Calculated properties

Within r²SCAN+rVV10, F₅ISi in Cm, monoclinic is found to have a volumetric mass density of 3.24 g/cm^3, an energy relative to competing phases of 132 meV per atom and an atomisation energy per atom of 4.12 eV per atom.

LaCo4Cu in P-6m2 was studied in DFT (PBE), where its volumetric mass density equals 8.24 g/cm^3, its energy relative to competing phases equals 65 meV per atom, its atomisation energy per atom equals 4.66 eV per atom and its Fermi-level density of states equals 1.06 per eV per atom.

Within DFT (r2SCAN), HfO₄Sr₂ in Pbam, orthorhombic is found to have a volumetric mass density of 6.68 g/cm^3, an energy relative to competing phases of 47 meV per atom and an atomisation energy per atom of 6.46 eV per atom.

ReTa in Pm3̄m, cubic was studied in DFT (r2SCAN), where its volumetric mass density equals 18.84 g/cm^3, its atomisation energy per atom equals 8.26 eV per atom and its Fermi-level density of states equals 0.207 per eV per atom.

Within DFT (r2SCAN), Cs₂Np₂O₇ in C2/m, monoclinic is found to have a volumetric mass density of 6.61 g/cm^3, an energy relative to competing phases of -41 meV per atom and an atomisation energy per atom of 5.57 eV per atom.

Within r²SCAN+rVV10, ScSe₃Si in R3̄, rhombohedral is found to have a volumetric mass density of 4.24 g/cm^3, an energy relative to competing phases of -1 meV per atom and an atomisation energy per atom of 4.64 eV per atom.

Within DFT (r2SCAN), Ga₂O₄Zr in P2/m, monoclinic is found to have a volumetric mass density of 4.84 g/cm^3 and an atomisation energy per atom of 5.80 eV per atom.

AlPt₂Y in R3̄m, rhombohedral was studied in DFT (r2SCAN), where its volumetric mass density equals 11.01 g/cm^3, its atomisation energy per atom equals 5.96 eV per atom and its Fermi-level density of states equals 0.50 per eV per atom.

CdTe₃Tl₄ in I4/mcm, tetragonal was studied in DFT (r2SCAN), where its volumetric mass density equals 8.66 g/cm^3, its atomisation energy per atom equals 2.37 eV per atom and its Fermi-level density of states equals 0.046 per eV per atom.

CdLi₂O₂ in P3̄m1, trigonal was studied in r²SCAN+rVV10, where its volumetric mass density equals 5.26 g/cm^3 and its atomisation energy per atom equals 3.78 eV per atom.

In the lab, CrF2 (P21/c) shows a density of 3.79 g/cm³ (monoclinic). Within r²SCAN+U+rVV10, chromium(II) fluoride in P2₁/c, monoclinic is found to have a volumetric mass density of 3.88 g/cm^3 and an energy relative to competing phases of 25 meV per atom.

O₆SeTe in R3̄, rhombohedral was studied in DFT (r2SCAN), where its volumetric mass density equals 6.01 g/cm^3 and its atomisation energy per atom equals 3.28 eV per atom.

InSe₆Si₂Tl in Fdd2, orthorhombic was studied in r²SCAN+rVV10, where its volumetric mass density equals 5.09 g/cm^3, its energy relative to competing phases equals 7 meV per atom and its atomisation energy per atom equals 3.66 eV per atom.

Co₈Ta in I4/mmm, tetragonal was studied in DFT (r2SCAN), where its volumetric mass density equals 10.57 g/cm^3, its energy relative to competing phases equals 84 meV per atom, its atomisation energy per atom equals 5.05 eV per atom and its Fermi-level density of states equals 0.94 per eV per atom.

ZnFeO2 in P-4m2 was studied in r²SCAN+U, where its volumetric mass density equals 5.25 g/cm^3 and its energy relative to competing phases equals 49 meV per atom.

Experiment gives HgWO4 (C2/c) a density of 9.212 g/cm³ (monoclinic). mercury tungstate in C2/c, monoclinic was studied in DFT (r2SCAN), where its volumetric mass density equals 9.07 g/cm^3, its energy relative to competing phases equals -29 meV per atom and its atomisation energy per atom equals 5.00 eV per atom.

Hf₂N₂S in P3̄m1, trigonal was studied in DFT (PBE), where its volumetric mass density equals 9.59 g/cm^3, its energy relative to competing phases equals 16 meV per atom and its atomisation energy per atom equals 6.98 eV per atom.

LuNaSe₂ in R3̄m, rhombohedral was studied in r²SCAN+rVV10, where its volumetric mass density equals 6.13 g/cm^3, its energy relative to competing phases equals -154 meV per atom and its atomisation energy per atom equals 4.71 eV per atom.

Within DFT (r2SCAN), CaGe₂MgO₆ in C2/c, monoclinic is found to have a volumetric mass density of 4.28 g/cm^3, an energy relative to competing phases of -18 meV per atom and an atomisation energy per atom of 5.32 eV per atom.

Within DFT (r2SCAN), FeCo2Ir5 in I4/mmm is found to have a volumetric mass density of 17.76 g/cm^3, an energy relative to competing phases of 56 meV per atom, an atomisation energy per atom of 6.23 eV per atom and a Fermi-level density of states of 0.91 per eV per atom.

Within DFT (r2SCAN), Ge₆La₂Y in Amm2, orthorhombic is found to have a volumetric mass density of 6.37 g/cm^3, an energy relative to competing phases of 75 meV per atom, an atomisation energy per atom of 4.58 eV per atom and a Fermi-level density of states of 0.38 per eV per atom.

F₄MnNa in P2₁/c, monoclinic was studied in DFT (PBE), where its volumetric mass density equals 3.12 g/cm^3, its energy relative to competing phases equals -22 meV per atom and its atomisation energy per atom equals 4.21 eV per atom.

CoIrP in Pnma was studied in DFT (r2SCAN), where its volumetric mass density equals 12.06 g/cm^3, its atomisation energy per atom equals 5.40 eV per atom and its Fermi-level density of states equals 0.386 per eV per atom.

CaF₇V in Imma, orthorhombic was studied in r²SCAN+rVV10, where its volumetric mass density equals 2.55 g/cm^3, its energy relative to competing phases equals 74 meV per atom and its atomisation energy per atom equals 4.82 eV per atom.

Within r²SCAN+U, CdNiF4 in P-421m is found to have a volumetric mass density of 5.23 g/cm^3.

Within DFT (r2SCAN), F₆Fe₂Li in R3, rhombohedral is found to have a volumetric mass density of 3.71 g/cm^3, an energy relative to competing phases of 37 meV per atom, an atomisation energy per atom of 4.47 eV per atom and a Fermi-level density of states of 0.37 per eV per atom.

Within DFT (PBE), PtSnTa in F4̄3m, cubic is found to have a volumetric mass density of 13.16 g/cm^3, an energy relative to competing phases of 260 meV per atom, an atomisation energy per atom of 5.82 eV per atom and a Fermi-level density of states of 1.38 per eV per atom.

SrMnO2 in I-42d was studied in r²SCAN+U, where its volumetric mass density equals 4.73 g/cm^3.

Within r²SCAN+U, CoF₆PdRb₂ in C2/m, monoclinic is found to have a volumetric mass density of 4.72 g/cm^3 and an energy relative to competing phases of 44 meV per atom.

When Fe2SiO4 (Fd-3m) is measured, the density is 4.848 g/cm³ (γ, 298 K). gamma-iron orthosilicate in Fd3̄m, cubic was studied in r²SCAN+U, where its volumetric mass density equals 4.82 g/cm^3.

Within DFT (r2SCAN), CaIn₂Pd in Cmcm, orthorhombic is found to have a volumetric mass density of 6.87 g/cm^3, an atomisation energy per atom of 3.46 eV per atom and a Fermi-level density of states of 0.39 per eV per atom.

Within DFT (r2SCAN), BiO₆RuTi in P312, trigonal is found to have a volumetric mass density of 6.63 g/cm^3, an energy relative to competing phases of -3 meV per atom and an atomisation energy per atom of 5.27 eV per atom.